Formula & Symmetry & Case & Method & Remark & Result \\
\hline
ZrVAs₂ (zirconium vanadium arsenide) & P6₃mc, No. 186 & using the ZrTiAs₂ cell parameters & TM & - & density of electronic states g(E) within roughly 0.2 eV on either side of the Fermi level 0.840 states/eV per atom; spin polarization around the Fermi energy 52.48 %; maximum spin magnetic moment on a single atom 1.640 μB \\
Nb2BP & P63/mmc & - & PBEsol & - & density of electronic states g(E) within roughly 0.2 eV on either side of the Fermi level 0.286 states/eV per atom; arithmetic mean of the Voigt and Reuss shear moduli 147.4 GPa; modulus of elasticity (Hill average) 361.7 GPa; elastic constant C11 355.4 GPa; elastic constant C12 126.5 GPa; elastic constant C13 154.2 GPa \\
Ta₅Ge (tantalum germanide) & Cmmm, No. 65 & using the Ta₅Sn cell parameters & HSE06 & - & density of electronic states g(E) within roughly 0.2 eV on either side of the Fermi level 0.449 states/eV per atom \\
Y-Ir-Ga compound Y₂Ir₃Ga & R3̄m, No. 166 & - & r2SCAN+rVV10 & - & density of electronic states g(E) within roughly 0.2 eV on either side of the Fermi level 0.533 states/eV per atom \\
inverse perovskite InLu₃N & - & - & r2SCAN+rVV10 & - & density of electronic states g(E) within roughly 0.2 eV on either side of the Fermi level 0.371 states/eV per atom \\
RaSrF2 & R-3m & - & PBEsol & - & density of electronic states g(E) within roughly 0.2 eV on either side of the Fermi level 0.287 states/eV per atom; ⟨vF⟩ 2.790 10⁵ m/s; arithmetic mean of the Voigt and Reuss shear moduli 14.87 GPa; modulus of elasticity (Hill average) 39.06 GPa; elastic constant C11 56.81 GPa; elastic constant C12 25.72 GPa \\
ZrVS₄ (zirconium vanadium sulfide) & P2/m, No. 10 & - & LDA & - & density of electronic states g(E) within roughly 0.2 eV on either side of the Fermi level 0.634 states/eV per atom; spin polarization around the Fermi energy 78.29 %; maximum spin magnetic moment on a single atom 0.934 μB \\
LaNiPdAs₂ (lanthanum nickel palladium arsenide) & I4̄m2, No. 119 & under biaxial strain of +1.5% in the (110) plane & HISS & - & density of electronic states g(E) within roughly 0.2 eV on either side of the Fermi level 0.255 states/eV per atom; strain energy per atom 4.645 meV/atom; mean in-plane stress σ∥ (positive = tensile) 2.555 GPa \\
TaCu2Al & P4/mmm & on the lattice of TaRh2Al & r2SCAN & - & density of electronic states g(E) within roughly 0.2 eV on either side of the Fermi level 0.467 states/eV per atom \\
SnGe₇ (tin germanide) & I4̄2m, No. 121 & - & WC & - & density of electronic states g(E) within roughly 0.2 eV on either side of the Fermi level 0.035 states/eV per atom \\
Rh-Ni compound Rh₄Ni & I4/m, No. 87 & at p = 2.5 GPa & LDA (VWN) & - & density of electronic states g(E) within roughly 0.2 eV on either side of the Fermi level 1.499 states/eV per atom \\
Sc2PdAu & P4/mmm & - & vdW-DF-cx & - & density of electronic states g(E) within roughly 0.2 eV on either side of the Fermi level 0.804 states/eV per atom; ⟨vF⟩ 4.873 10⁵ m/s \\
MgY2Rh2 & Immm & at 6 GPa & HSE06 & - & density of electronic states g(E) within roughly 0.2 eV on either side of the Fermi level 0.404 states/eV per atom \\
Ti₃C₂ (titanium carbide) & R3̄c, No. 167 & - & r2SCAN & - & density of electronic states g(E) within roughly 0.2 eV on either side of the Fermi level 0.613 states/eV per atom \\
SnGe₄ (tin germanide) & R3m, No. 160 & at p = 6 GPa & LDA & doubtful: the average over energy may be far from the value at the Fermi level itself, and can even change the other way & density of electronic states g(E) within roughly 0.2 eV on either side of the Fermi level 0.042 states/eV per atom \\
B2 CuPd & - & at p = 8 GPa & HSE06 & - & density of electronic states g(E) within roughly 0.2 eV on either side of the Fermi level 0.221 states/eV per atom; ⟨vF⟩ 8.794 10⁵ m/s \\
ZrNbAs (zirconium niobium arsenide) & I4/mmm, No. 139 & under biaxial strain of +1.6% in the (001) plane & TM & - & density of electronic states g(E) within roughly 0.2 eV on either side of the Fermi level 0.521 states/eV per atom; strain energy per atom 8.493 meV/atom; mean in-plane stress σ∥ (positive = tensile) 4.800 GPa \\
Ru₃NbN₄ (ruthenium niobium nitride) & Pm3̄m, No. 221 & - & LDA & - & density of electronic states g(E) within roughly 0.2 eV on either side of the Fermi level 1.054 states/eV per atom \\
AuBiIn & F-43m & - & HSE06 & - & density of electronic states g(E) within roughly 0.2 eV on either side of the Fermi level 0.537 states/eV per atom; ⟨vF⟩ 8.769 10⁵ m/s \\
La-Rh-Ga compound LaRh₃Ga₂ & P6/mmm, No. 191 & - & HSE06 & doubtful & density of electronic states g(E) within roughly 0.2 eV on either side of the Fermi level 0.447 states/eV per atom \\
Ag-Al compound Ag₄Al & Immm, No. 71 & at p = 5 GPa & r2SCAN & - & density of electronic states g(E) within roughly 0.2 eV on either side of the Fermi level 0.225 states/eV per atom \\
Mn-Al compound Mn₇Al₂ & P3̄m1, No. 164 & - & OFR2 & doubtful & density of electronic states g(E) within roughly 0.2 eV on either side of the Fermi level 0.766 states/eV per atom; spin polarization around the Fermi energy 78.66 %; maximum spin magnetic moment on a single atom 2.680 μB \\
Y2WMo & P4mm & - & r2SCAN+SOC & - & density of electronic states g(E) within roughly 0.2 eV on either side of the Fermi level 0.984 states/eV per atom; ⟨vF⟩ 3.108 10⁵ m/s \\
Nb-Cu compound NbCu & P6₃/mmc, No. 194 & - & HSE06 & - & density of electronic states g(E) within roughly 0.2 eV on either side of the Fermi level 0.317 states/eV per atom; ⟨vF⟩ 4.397 10⁵ m/s; arithmetic mean of the Voigt and Reuss shear moduli 41.93 GPa; modulus of elasticity (Hill average) 115.7 GPa; elastic constant C11 199.6 GPa; elastic constant C12 154.6 GPa \\